Calculated properties

## TiCu3Ni2 (space group R3m)
DFT (PBEsol) results
compression modulus: 183 GPa

## TaPd2 (space group I4/mmm), (001) surface, 4.2 Å thick
DFT (PBEsol) results
surface energy: 2.4 J/m^2

## TaMoTe4 (space group Pmn2_1), atomically thin sheet, 1-layer
HSE06+D3(BJ) results
remark: doubtful
work function Φ: 5.1 eV

## Li3CuCl4 (space group R3m), (11-20) surface, 9.5 Å thick
HSE06 hybrid DFT results
computed smallest direct gap: 4.096 eV

## 1T-CrTe2 (space group P-3m1), neutral Cr vacancy, 27-atom cell
rev-vdW-DF2 results
DOS within ~0.4 eV of E_F: 0.646 states/eV per atom
spin polarization ratio near the Fermi energy: 33.51 %
net μ_spin per cell: 18.11 Bohr magnetons
maximum local spin moment: 2.681 Bohr magnetons

## WMoCr (space group P4/nmm), (100) surface, 7.6 Å film
HSE12s+SOC results
work function Φ: 3.9 eV

## HfCo2P2 (space group P-3m1)
rMS-RPBEl results
computed bandgap: 0.0 eV

## TiPd4 (space group I4/m), (001) surface, 5.8 Å thick
mBEEF results
DOS within ~0.2 eV of E_F: 0.605 states/eV per atom

## Sc2Se (space group P-3m1)
WC results
DOS within ~0.4 eV of E_F: 1.161 states/eV per atom

## Fe3Co4 (space group R-3m), Mn-for-Co substitution (Mn_Co) (site 2 of 2), substituted fraction x = 1/16
HISS results
DOS within ~0.4 eV of E_F: 0.179 states/eV per atom
spin polarization ratio near the Fermi energy: 1.82 %
net μ_spin per cell: 68.43 Bohr magnetons
maximum local spin moment: 3.916 Bohr magnetons

## WMn2Ga (space group Fm-3m), neutral Mn-on-Ga antisite, 32-atom cell
rVV10 results
DOS within ~0.4 eV of E_F: 0.841 states/eV per atom
spin polarization ratio near the Fermi energy: -29.88 %
net μ_spin per cell: 7.885 Bohr magnetons
maximum local spin moment: 1.550 Bohr magnetons

## Cd6S5Se (space group P2/m), Br-for-S substitution (Br_S) (site 3 of 3), substituted fraction x = 1/10
HSE06 hybrid DFT results
remark: doubtful: it includes the strain energy of another functional's geometry
energy of substitution: 0.0 eV

## Sr2GeO4 (space group Fddd), (010) surface, 13.0 Å thick
HISS results
computed smallest direct gap: 4.945 eV

## Pb4SSeTe2 (space group P2/m), neutral Pb vacancy (next to 2 S, 1 Se and 3 Te), 32-atom cell, from the pure elements
r2SCAN meta-GGA results
E_f: 2.5 eV

## Ruddlesden-Popper Ba2SnO4 (space group I4/mmm), Li substituting for Sn, 1 in 5
BLYP+D3(BJ) results
net μ_spin per cell: 3 Bohr magnetons
maximum local spin moment: 0.549 Bohr magnetons

## AgHg2BSe4 (space group I-4), (100) surface, 11.5 Å thick
HSE12 results
computed bandgap: 1.4 eV